Si1 Ti5 (Cmmm), 5 GPa | RPA@r2SCAN | enthalpy relative to the R32 phase: 16.26 meV atom⁻¹